Calculated properties

Q: What does PBEsol give for intermetallic ScNi6Bi (P4/mmm)?
A: The N(E) within ~0.2 eV of E_F is 0.529 states/eV per atom.

Q: What does MACE-MPA-0 (machine-learned potential) give for In6Ga2N (Fm-3m) (on the lattice of Sc6Ga2N)?
A: The bulk modulus is 115 GPa.

Q: What does LDA give for L10 PdHg (shear strain of +1.5% between the [100] and [001] directions)?
A: The N(E) within ~0.2 eV of E_F is 0.266 states/eV per atom, the mean Fermi velocity ⟨v_F⟩ is 10.10 10⁵ m/s, the strain energy is 0.980 meV/atom and the shear stress τ is 1.233 GPa.

Task: estimate the HSE06 result for TlZn2I5 (thallium zinc iodide) (C2).
Answer: crystallographic density D_x 4.499 g/cc, mean nearest-neighbour distance 2.691 Å, lattice parameter along the a axis 13.17 Å, unit-cell parameter b 6.339 Å, length of lattice vector c 8.597 Å and conventional unit-cell parameter β 93.90 degrees

Q: What does SCAN give for intermetallic TaAu (P4/mmm)?
A: The N(E) within ~0.2 eV of E_F is 0.578 states/eV per atom and the mean Fermi velocity ⟨v_F⟩ is 7.016 10⁵ m/s.

Task: estimate the r²SCAN result for Hg2Zn3S2Te3 (R3m) (-1.5% strain applied along the [1-100] axis).
Answer: length of lattice vector c 52.61 Å, crystallographic density D_x 6.338 g/cc, mean nearest-neighbour distance 2.521 Å, distance from zinc to the closest atom in its first coordination shell 2.311 Å, longest Zn bond length in the first coordination shell 2.634 Å and mean lateral strain ε_lat 0.490 %

Task: estimate the PET-OMat-S (machine-learned potential) result for Ba3AsClBr2 (P4/mmm) (lattice parameters set to Sr3AsClBr2 values).
Answer: bulk modulus 54 GPa

Q: What does PET-OMat-S (machine-learned potential) give for Cd3Sn2SeTe4 (R3m) (remark: without LO-TO splitting)?
A: The highest phonon wavenumber at q = 0 (without LO–TO splitting) is 133 cm-1.